DFT results

* Y$_2$HfZrZn$_{12}$ [P$\bar{6}$m2]: PET-OMat-S (machine-learned potential) formation energy -0.28 eV per atom
* Ta2Nb3Ge [Cmmm]: PBEsol formation energy -0.16 eV per atom
* CsRbK2Na4Se4 [I4mm]: rSCAN (remark: doubtful: it includes the strain energy of another functional's geometry) formation energy -1.26 eV per atom
* LiBrF$_4$ [I$\bar{4}$]: revTPSS (remark: doubtful: it includes the strain energy of another functional's geometry) formation energy -1.57 eV per atom
* Pb$_3$SnS$_3$Se [R3m]: r2SCAN formation energy -0.61 eV per atom
* MgNi [P6$_3$/mmc]: LDA (remark: doubtful: it includes the strain energy of another functional's geometry) formation energy -0.15 eV per atom
* Al$_4$Ti$_3$O$_{12}$ [R$\bar{3}$]: MS1 (remark: doubtful: it includes the strain energy of another functional's geometry) formation energy -3.14 eV per atom
* CuAlF$_6$ [R$\bar{3}$]: SevenNet-l3i5 (machine-learned potential) formation energy -2.43 eV per atom
* CaPdO$_3$ [P6$_3$22]: optB88-vdW (remark: doubtful: it includes the strain energy of another functional's geometry) formation energy -1.75 eV per atom
* K2In2IBr5 [P1]: LDA (remark: doubtful: it includes the strain energy of another functional's geometry) formation energy -1.45 eV per atom
* NbPd$_2$ [Immm]: BLYP (remark: doubtful: it includes the strain energy of another functional's geometry) formation energy -0.37 eV per atom
* YCuSb2 [P4/nmm]: rev-vdW-DF2 (remark: doubtful: it includes the strain energy of another functional's geometry) formation energy -0.64 eV per atom
* Hf$_8$Ni$_4$AsP$_3$ [Cm]: r2SCAN formation energy -0.99 eV per atom
* TiNiSnS$_3$ [P2$_1$/m]: r2SCAN (remark: doubtful: it includes the strain energy of another functional's geometry) formation energy -0.90 eV per atom
* Fe4Pd2Pt3 [Fmm2]: MS1 (remark: doubtful: it includes the strain energy of another functional's geometry) formation energy -0.21 eV per atom
* Ta2Au [Fmmm]: r2SCAN formation energy -0.11 eV per atom
* Zr$_3$S$_2$Se$_4$ [R3]: rev-vdW-DF2 formation energy -1.48 eV per atom
* LiRuO$_3$ [P2$_1$/m]: LDA (remark: doubtful: it includes the strain energy of another functional's geometry) formation energy -1.57 eV per atom
* CsAcS2 [R3m]: HSE06 formation energy -2.05 eV per atom
* Hf3Pd5 [P4/mmm]: mBEEF (remark: doubtful: it includes the strain energy of another functional's geometry) formation energy -0.88 eV per atom
* Ga$_4$AlBN$_4$Bi$_2$ [Cm]: r2SCAN+SOC formation energy -0.01 eV per atom
* Ru$_2$RhCo$_5$ [P3m1]: HSE06 (remark: doubtful: it includes the strain energy of another functional's geometry) formation energy 0.08 eV per atom
* InGa4PSb4 [R3m]: PBEsol formation energy -0.09 eV per atom
* SnBiSe$_3$ [R$\bar{3}$]: PET-OMAD-S+D3(BJ) (machine-learned potential) formation energy -0.30 eV per atom
* Pd4SnPb [Pmn21]: WC (remark: doubtful: it includes the strain energy of another functional's geometry) formation energy -0.35 eV per atom
* VAl$_{12}$ [Im$\bar{3}$]: PET-OMat-S (machine-learned potential) formation energy -0.09 eV per atom
* Ba$_2$Au$_3$ [Cmcm]: LDA (remark: doubtful: it includes the strain energy of another functional's geometry) formation energy -0.56 eV per atom
* Ba$_5$Cr$_5$O$_{14}$ [P$\bar{3}$m1]: r2SCAN+rVV10 (remark: not the ground state) formation energy -2.76 eV per atom
* In$_2$BPAs$_2$ [Imm2]: r2SCAN formation energy 0.00 eV per atom
* Mg$_2$Sn$_2$GeO$_8$ [C2/m]: HSE06 formation energy -1.93 eV per atom
* RuRhCoNi$_2$ [Cm]: PET-OMat-S (machine-learned potential) formation energy 0.08 eV per atom
* Rb$_2$Hg$_4$ScAlTe$_8$ [P222]: MACE-MPA-0 (machine-learned potential) formation energy -0.57 eV per atom